Computed values

As2Se3 (amorphous), reaction Se-Se + H2 → Se-H + H-Se of one molecule with one Se-Se bond, at one 2.36 Å bond picked as typical, with the attacked Se bonded to 1 Se and 1 As, and the leaving Se to 1 Se and 1 As at an angle of 108° to the bond, with the molecule beside it, before it reacts | r²SCAN+rVV10 (remark: a learned potential made the glass) | net Bader charge of the selenium atom under attack -0.20 e | net atomic charge of the leaving Se from Bader analysis -0.16 e | QTAIM charge of the molecule's attacking H atom 0.01 e | Bader charge on the transferred H atom -0.06 e
elementary step *Al(acac) → *Al + *acac over Co(0001), acac: acetylacetonate | r²SCAN+rVV10//rev-vdW-DF2 (remark: the same calculation in rev-vdW-DF2 missed its lab check; DFT didn't follow the whole path) | transition-state energy relative to the adsorbed reactant 1.58 eV
amorphous InGaZnO_x (In/Ga/Zn molar ratio 1/3/2), O atom (neighbours Ga at 1.88 Å (which has 4 O), Zn at 1.99 Å (4 O), Zn at 2.08 Å (5 O), Zn at 2.20 Å (4 O); 2.79 Å from the defect) at an O vacancy (charge 0; the missing O was bonded to 2 In and 2 Zn; nearest metals Zn at 1.4 Å, In at 1.8 Å, Zn at 2.3 Å, In at 3.1 Å and Zn at 3.2 Å), broadening = 1 eV, energy calibrated to expt. ZnO peak | LAK with a full core hole on r²SCAN geometries (remark: not checked against measurements; a learned potential made the glass) | O K-edge σ_abs at peak 1 of 5 1.18 Mb | σ_peak (O K-edge, 2nd of 5 peaks) 0.68 Mb | absolute height of the 3rd of 5 oxygen K-edge absorption peaks 0.47 Mb | oxygen K-edge X-ray absorption cross section at peak 4 of 5 0.48 Mb | oxygen K-edge X-ray absorption cross section at peak 5 of 5 0.50 Mb
fluorinated monoclinic HfO2(-111) surface (18.3 F/nm²), Xe atom (bonded to 2 F) of intact adsorbed XeF2, surface coverage 0.76 nm⁻² | PBEsol ΔSCF on r²SCAN+rVV10 geometries (remark: not checked against measurements; the surface is metastable, as it has a lower form; a bond of the surface opens; less sure, as electrons probably drifted into a level that the hole pulls down) | Xe 3d5/2 XPS peak shift in binding energy, referenced to Xe with 2 bonded F neighbours in XeF2 vapour -0.06 eV
SiO2(101) (α-cristobalite, 4.9 single silanols/nm²), gain peak (mostly the O-C stretch of CH3 bonded to O) in the infrared difference spectrum (after less before, reacting groups only, field normal to the surface, 20 cm-1 line width) of the step O-HfCl3* + MeOH → O-HfCl2(OMe)* + HCl (earlier: HfCl4 binds at O-H and loses Cl as HCl), supercell cross-section 1.6 nm² | r²SCAN+rVV10 (remark: such values missed their lab check in r2SCAN+rVV10; the product may have lower forms) | harmonic frequency 1113 cm⁻¹
prereaction complex for gas-phase formation of Ta(CH3O)4Cl and CH3OH from Ta(CH3O)5 and HCl by protonolysis, singlet spin state | PBE0-D3(BJ)//ωB97X-D3(BJ) (remark: not checked against measurements) | enthalpy change from the free reactants at 298 K -31.5 kJ mol⁻¹
amorphous Ta2O5 with 4.7 OH per nm², reaction O-H* + O-Zr(NEtMe)3* → (O)2Zr(NEtMe)2* + HNEtMe (later ligand exchange; following O-H* + Zr(NEtMe)4 → O-Zr(NEtMe)3* + HNEtMe; the grafted Zr is bonded to one O and one OH of the surface), 1.27 nm² cell | HSE06-D3(BJ)//r²SCAN+rVV10 (remark: not checked against measurements; may be largely strain; one patch of a glass that a learned potential made) | reaction energy including product desorption -0.11 eV | E_rxn, adsorbed final state, no desorption -1.16 eV | product desorption energy 1.06 eV
gallium zinc oxide (amorphous, 1 Ga per 2 Zn), hydroxyl's O at interstitial H (charge -1; with two electrons trapped on metals) | r²SCAN ΔSCF (remark: a learned potential made the glass; without the cell's charged background, about 0.2 eV higher per unit of positive charge; some sites may ionize in a larger cell; some sites aren't minima in HSE06; most sites include a lasting rearrangement of the glass; most sites are probably less stable than at charge +1) | mean O 1s core-level binding-energy shift over the 6 sites bonded to 2 Zn (relative to the O mean in the defect-free film) 0.46 eV | mean O 1s core-level binding-energy shift over the 8 sites bonded to 3 Zn (relative to the O mean in the defect-free film) 0.96 eV
diamond cubic Si in Fd-3m, Bi on Si's site next to Te on Si's site, net spin 0 μB at charge +3 and 1 μB at charge +2 | DD-r²SCAN (remark: one charge is never the lowest (negative U); the pair isn't bound at some charges) | trap level Et − Ev (3+/2+) 0.09 eV | trap depth Ec − Et (3+/2+) 1.06 eV
RuSi in Pm-3m, in shear on (110) along [1-11], other stresses relaxed | DFT-r2SCAN | frequency of the softest non-translational phonon mode in a small supercell under 10.5% shear strain (negative values denote imaginary modes) 2.00 THz
As diffusion in bulk Rh | DFT-r2SCAN (remark: this method missed its lab check) | energy of substitutional As above the most favourable As configuration there 0.00 eV | relative energy of the substitutional As–vacancy pair on Rh sites, referenced to the most stable As state there 1.42 eV
RhSi in Pnma, No. 62, Zr diffusion via vacancies, Rh sublattice, paired with V_Rh, lattice parameters b < a < c | optB86b-vdW on r²SCAN geometries (remark: not checked against measurements; may not be converged with the cell's size; the host rearranges differently round the pair and the lone vacancy) | solute–vacancy binding energy (positive = attractive) 0.40 eV
the reaction SiH(CH3)3* → Si(CH3)3* + H* on Ir(111) precovered with 7.8 Si per nm², 1.03 nm² cell | harmonic transition-state theory on optB88-vdW//rev-vdW-DF2 (remark: the same calculation in rev-vdW-DF2 missed its lab check on clean surfaces' barriers; may be too fast, as any rise to the separated fragments isn't counted) | lg(k_fwd/s⁻¹) at 200 °C 8.3 | lg(k_fwd/s⁻¹) at 300 °C 8.9 | lg(k_fwd/s⁻¹) at 400 °C 9.3 | log10 of the fraction of gas-phase collisions with the surface that lead to reaction at 300 °C -2.4
nitrogen on the oxygen site with added hydrogen near the interface of a-HfO2 on a-InGa3Zn2O8, depth in a-InGa3Zn2O8 = 0.6 Å, relative to interface 1 | DFT-HSE06 (remark: one site in one model; the passivant doesn't stay bonded at the defect; this method missed its lab check) | isotropic N-14 hyperfine coupling constant of the atom with the largest spin density, charge state +5 47.9 MHz
diffusion of Zr along the (11-22)[1-100] symmetric tilt GB in hcp Ru | RPBE (remark: the same calculation in r2SCAN missed its lab check) | Zr_Ru–V_Ru pair migration barrier along [1-100] 2.58 eV | Zr_Ru–V_Ru pair migration barrier along [11-2-3] 2.08 eV
aqueous conversion of [Ce(CH3O3S)(H2O)8]²⁺ (tricapped trigonal prismatic, doublet, ligand bound by 1 sulfuryl O) to [Ce(CH3O3S)(H2O)7]²⁺ (tricapped trigonal prismatic, doublet, ligand bound by 2 sulfuryl O), balanced by liquid water; ligand, in any protonation state: methanesulfonate | ωB97M-V/SMD//B3LYP-D4 with no outer waters (remark: not checked against measurements) | standard-state Gibbs free energy change (25 °C) -3.4 kJ mol⁻¹
Ta2N in P-31m, No. 162, Hf diffusion via vacancies, on the Ta sublattice, in a pair with one Ta vacancy | DFT-r2SCAN | Bader charge on Hf at the saddle point 1.13 e | Hf magnetic moment at the saddle point 0 μ_B | transition-state relaxation volume -2.7 Å^3 | shortest Hf-N interatomic distance at the saddle point 2.60 Å | shortest Hf-Ta interatomic distance at the saddle point 2.72 Å
ordered Mg0.5Zn0.5O in Pmc2_1, No. 26, Al incorporated on the Mg sublattice (AlMg), ordered alloy | r²SCAN with HSE06 band edges + a hydrogenic model with r²SCAN's band mass (remark: the host's gap may be too narrow; this method missed its lab check) | trap level Et − Ev (+/0) 3.78 eV | trap depth Ec − Et (+/0) 0.08 eV
2H-AlN, Al interstitial (Al_i), μ_tot(q = +1) = 0 μB, μ_tot(q = 0) = 1 μB | HISS + one-dimensional multiphonon theory with HSE06 coupling (remark: other routes probably dominate; such values missed their lab check badly, and real capture can be far faster) | direct nonradiative multiphonon electron capture cross section at T = 300 K, initial charge state +1 2.8e-15 cm²
Zn-Ti co-doped h-BN-like AlN (16.7% Zn, 16.7% Ti of cation sites), constrained to be planar, in-plane cell vectors of the wurtzite phase's (0001) plane scaled by -3% biaxial strain, one special quasi-random Al32Zn8Ti8N48 cell | r²SCAN+rVV10 | effective coordination number of aluminum 3.2 | average length of bonds to Al 1.772 Å | effective coordination number of zinc 3.1 | average length of bonds to Zn 1.856 Å | effective coordination number of titanium 3.4 | average length of bonds to Ti 1.839 Å
indium zinc oxide (amorphous, 1 In per 3 Zn), Zn atom (neighbours O at 1.94, 1.98 and 1.99 Å; H at 1.64 Å; nearest metal Zn at 2.80 Å; 1.64 Å from the defect) at an O vacancy holding one H (charge -1; as H on metal; the missing O was bonded to 1 In and 3 Zn; nearest metals Zn at 1.9 Å, Zn at 2.0 Å, Zn at 2.1 Å, In at 2.2 Å and Zn at 3.1 Å) | DFT-r2SCAN (remark: not checked against measurements; a learned potential made the glass; it may ionize in a larger cell; metals trap two of the electrons, and in HSE06 such forms are almost never as stable as charge +1; without the cell's charged background, about 0.2 eV higher per unit of positive charge; with the core hole its sign may differ) | initial-state ΔBE(Zn 1s) vs. the Zn mean in the defect-free film 0.34 eV | initial-state contribution to the Zn 1s binding energy shift, referenced to the same atom with no defect present 0.48 eV
indium gallium oxide (amorphous, 1 In per 5 Ga), O atom (bonded to 3 Ga; 3.42 Å from the defect) at interstitial H (charge +1; as a hydroxyl; nearest metals Ga at 2.5 Å, Ga at 2.6 Å, In at 2.8 Å, Ga at 2.8 Å and Ga at 2.8 Å) | LAK on r²SCAN geometries (remark: such values missed their lab check; a learned potential made the glass; includes a lasting rearrangement of the glass) | ¹⁷O quadrupole coupling constant (C_Q) 4.71 MHz
free-standing (101) slab of tetragonal (P42/nmc) Hf0.5Zr0.5O2 with 6 cation layers, 3.6 × 3.6 × 5.2 Å indexing cell, Hf,Zr alternating planes, bare, 2 Sc_Hf with 1 V_O per 45 Å² cell, surface-cation-layer dopants | r²SCAN+rVV10 (remark: not checked against measurements; the doped film is only metastable) | Sc solution energy with bixbyite Sc2O3 as source and monoclinic HfO2 as sink -0.137 eV per Sc | doping-induced change in the vacuum level difference (dopant-side surface minus opposite surface) -0.22 eV
bond scission in AlH(CH3)2* to give AlH(CH3)* and CH3* on Al-terminated Al3Ti(110) with a pre-existing Br adlayer of 8.6 atoms per nm², cell cross-section 1.4 nm^2 | optB88-vdW//rev-vdW-DF2 (remark: the same calculation in rev-vdW-DF2 missed its lab check on clean surfaces' barriers; the layer has a lower arrangement that the search missed; the barrier may be far too high, as the path may not begin at the reactant's lowest pose; the surface itself rearranges; counts from the reactant's rearranged layer; may include a further rebuilding of the surface; only an estimate, as no saddle converged; it binds differently on the clean surface; the clean surface's value is doubtful) | ΔEa,app (covered − clean), with gas-phase reference states 1.87 eV